DFT results

Q: What does HSE06 give for a NbTaHf(100) slab (space group I4mm, no. 107) (6.7 Å thick layer)?
A: The calculated band gap is 0.00 eV.

Q: What does r²SCAN give for VTi3CN3 (space group R3m, no. 160)?
A: The volume is 9.4 Å³ per atom.

Task: estimate the r²SCAN result for the (100) surface of CdHg2SSe2 (space group Cmc21) (19.2 Å film).
Answer: surface energy 0.17 J/m²

Task: estimate the r²SCAN result for ordered Ta0.625Nb0.375 (space group P4/mmm, no. 123).
Answer: density of states within about 0.2 eV of the Fermi level 1.389 states/eV per atom